First-principles data

Formula; Symmetry; Method; Static dielectric constant κ
SnGeTiO6; P312; PBEsol; 23